## Al3Sc (Pm-3m), P bound to the Al vacancy, P coordination: 4 Sc + 8 Al, incl. E_f of the Al vacancy, μ_P from P2(g), μ_Al from elemental Al
r²SCAN+rVV10 on rescaled r²SCAN geometries results
remark: not checked against measurements
solution energy without ZPE correction: -0.77 eV
heat of solution with the ZPE correction calculated in r2SCAN: -0.77 eV

## one La interstitial in carbon-doped oxide (SiCOH) with a methyl-to-Si ratio of 1/3, charge state 0, averaged over the lowest-energy site in each cell
PBEsol on r²SCAN geometries results
remark: not checked against measurements; the glass is a bond-switching model
formation energy in the La-rich limit (bulk La reference): 0.69 eV
solution energy relative to a free La atom: -4.05 eV

## single interstitial Li atom in a-ZrO2, q = +1, midgap Fermi level, mean over the most stable site in each supercell
DD-PBE0 on r²SCAN geometries results
remark: not checked against measurements; a learned potential made the glass
solution energy relative to a free Li atom: -4.48 eV

## single interstitial Rh atom in a-Ru72B28, starting positions at the largest voids, after relaxation, mean over sites
RPBE on r²SCAN geometries results
remark: not checked against measurements; a learned potential made the glass
formation energy in the Rh-rich limit (bulk Rh reference): 0.75 eV

## V2AlC (P63/mmc), Cu interstitial
PBEsol on r²SCAN geometries results
remark: not checked against measurements
Cu defect formation energy (reference: elemental bulk Cu): 2.08 eV

## organosilicate glass (SiCOH) in porous form (methyl:Si = 2:3, cell formula Si27C18O45H54), one CO molecule, at the minimum-energy site of one simulation cell, centre 3.03 Å from the closest atom of the guest-free glass, closest contact O···H = 2.77 Å
rev-vdW-DF2 on r²SCAN+rVV10 geometries results
remark: not checked against measurements; the glass is a bond-switching model
binding energy of the dissolved species in the host (free gas as zero, negative if bound): -0.27 eV

## Pd (Fm-3m), bound vacancy–chlorine pair, chlorine uptake from HCl with H2 evolution, at a site bordered by 12 Pd, counting the cost of creating the vacancy
RPBE on rescaled r²SCAN geometries results
remark: not checked against measurements; run without spin, though r2SCAN would give the crystal moments
solution energy without ZPE correction: 2.48 eV
heat of solution with the ZPE correction calculated in r2SCAN: 2.45 eV

## ordinary-density a-SiO2 constructed with a bond-switching algorithm, one CO2 molecule, site of lowest insertion energy in one supercell, nearest atom of the unperturbed glass 2.98 Å from its center, tightest contact O–O 2.85 Å
r²SCAN+rVV10 results
remark: not checked against measurements; the glass is a bond-switching model
binding energy of the dissolved species in the host (free gas as zero, negative if bound): -0.45 eV
ZPE term in the dissolution energy: 0.02 eV